DFT results

| compound | system | theory | remark | result |
|---|---|---|---|---|
| bare Rh(111) | reaction C4H9S* → C4H8 + SH* at a full inhibitor layer of butanethiol (bound by BuSH → C4H9S* + ½ H2; 7.0 per nm²), 0.99 nm² cell | r2SCAN+rVV10 | this method missed its lab check on layers' densities and losses; r2SCAN+rVV10's magnetism here may be an artefact | ΔE_rxn (adsorbed products) 0.78 eV; energy of reaction to the separated products 1.24 eV; gaseous product desorption energy 0.47 eV |
| amorphous Si2N2O with 1.7 NH2, 3.4 OH and 3.4 NH per nm² | reaction O-H* + Ru(PhEt)(Et-chd) → O-Ru(Et-chd)(PhEt·H)* (Ru(PhEt)(Et-chd) = (1-ethyl-1,4-cyclohexadiene)(ethylbenzene)ruthenium), 1.18 nm² cell | rev-vdW-DF2//r2SCAN+rVV10 | not checked against measurements; its edge-sharing tetrahedra may be unusually reactive; one patch of a glass that a learned potential made; the slab has a lower form | reaction energy from the separated reactants to the adsorbed products, with the surface annealed 0.21 eV |
| amorphous HfO2 with a surface F density of 6.7 nm⁻² | reaction MoO2Cl2 → MoO2Cl* + Cl* (with one of the surface's O pulled off it and onto the Mo in the product's settled form), 1.19 nm² supercell | r2SCAN+rVV10 | not checked against measurements; one patch of a glass that a learned potential made; the slab has a lower form | reaction energy from the separated reactants to the adsorbed products, with the surface annealed -1.95 eV |
| bare TiN(100) | reaction [C2H5S]* + MoCl5 → Cl* + [C2H5S]MoCl4* at a full inhibitor layer of diethyl disulfide (bound by Et2S2 → 2 C2H5S*; 2.8 per nm²), less one molecule per cell,, 1.78 nm² cell | optB88-vdW//r2SCAN+rVV10 | not checked against measurements; in the adsorbed product the ligand only bridges to the surface | reaction energy before product desorption, relative to the separated reactants -3.48 eV |
| bare (001) surface of tetragonal β-Mo2N-type W2N | reaction Ru(EtCp)2 → C14H17Ru* + H* (by C-H scission, on the surface's metal atoms; Ru(EtCp)2 = bis(ethylcyclopentadienyl)ruthenium) at a full inhibitor layer of (dimethylamino)trimethylsilane (bound by SiMe3(NMe2) → SiC5H14N* + ½ H2; 2.0 per nm²), 1.46 nm² supercell | r2SCAN+rVV10 | not checked against measurements; its electronic state is in doubt; the slab has a lower form | reaction energy before product desorption, relative to the separated reactants -0.05 eV |
| clean (0001) facet of Ru | reaction [C3H4F3S]* + HfCl4 → Cl* + [C3H4F3S]HfCl3 at a full inhibitor layer of CF3C2H4SH (bound by CF3C2H4SH → C3H4SF3* + ½ H2; 5.7 per nm²), 1.57 nm² supercell | rev-vdW-DF2//r2SCAN+rVV10 | not checked against measurements | reaction energy between isolated reactants and isolated products 0.73 eV |
| OH-terminated a-MoO3 (4.1 OH/nm²) as a model for molybdenum native oxide | reaction O-H* + Ru(EtCp)2 → O-Ru(EtCp)* + EtCpH (Ru(EtCp)2 = bis(ethylcyclopentadienyl)ruthenium) at a full inhibitor layer of butylphosphonic acid (bound by BuPO3H2 + OH* → PC4H10O3* + H2O; 3.4 per nm²), less one molecule per cell,, 1.46 nm² supercell | r2SCAN+rVV10 | not checked against measurements; one patch of a glass that a learned potential made; the reference layer relaxed to a lower form | reaction energy between isolated reactants and isolated products 0.83 eV |
| bare W(110) | reaction C8H17S* → C8H17* + S* at a full inhibitor layer of 1-octanethiol (bound by OctSH → C8H17S* + ½ H2; 6.1 per nm²), 1.48 nm² cell | r2SCAN+rVV10 | this method missed its lab check on layers' densities and losses; the products may lie far above their lowest places | ΔE_rxn (adsorbed products) 0.29 eV |
| amorphous Al2O3 with 7.2 OH per 100 Å² of surface | reaction O-H* + MoO2Cl2 → O-MoO2Cl* + HCl at a full inhibitor layer of octylphosphonic acid (bound by OctPO3H2 → OctPO3H2*; 4.5 per nm²), 1.11 nm² supercell | optB88-vdW//r2SCAN+rVV10 | not checked against measurements; one patch of a glass that a learned potential made; the reference layer relaxed to a lower form; the slab has a lower form | reaction energy between isolated reactants and isolated products 2.20 eV |
| Mo(110)-(2×1)-O (0.5 ML, threefold hollow sites) | reaction MoO2Cl2 → MoO2Cl* + Cl* at a full inhibitor layer of (dimethylamino)trimethylsilane (bound by SiMe3(NMe2) → SiC3H9* + C2H6N*; 1.1 per nm²), 1.82 nm² supercell | rev-vdW-DF2//r2SCAN+rVV10 | not checked against measurements; the inhibitors move aside, over an unknown barrier | reaction energy before product desorption, relative to the separated reactants -2.24 eV |
| clean (100) facet of Cu | reaction [C4H9S]* + MoCl5 → Cl* + [C4H9S]MoCl4 at a full inhibitor layer of butanethiol (bound by BuSH → C4H9S* + ½ H2; 5.9 per nm²), less one molecule per cell,, 1.01 nm² supercell | optB88-vdW//r2SCAN+rVV10 | not checked against measurements; the reference layer relaxed to a lower form | reaction energy between isolated reactants and isolated products -0.31 eV |
| Si0.5Ge0.5(100) surface in which each Si–Ge dimer has OH on Si and H on Ge, with the OH alternating between the two sides of the row | reaction O-H* + Ru(EtCp)2 → O-Ru(EtCp)* + EtCpH (Ru(EtCp)2 = bis(ethylcyclopentadienyl)ruthenium), 1.22 nm² supercell | r2SCAN+rVV10 | not checked against measurements; one random arrangement of the alloy | reaction energy before product desorption, relative to the separated reactants 0.30 eV; reaction energy between isolated reactants and isolated products 2.05 eV; ΔEr for non-interacting reactants going to non-interacting products, with the surface annealed 1.43 eV; gaseous product desorption energy 1.76 eV |